crystal & space group & system & functional & γ_surf [J/m2] \\
\hline
tetragonal KInS2 & I-42d, No. 122 & (1 1 0) facet, 10.1 Å thick film & PET-OMAD-S (machine-learned potential) & 0.37 \\
LiIn & Pm-3m & (110) surface, 9.4 Å film & PET-MAD-S 1.6 (machine-learned potential) & 0.49 \\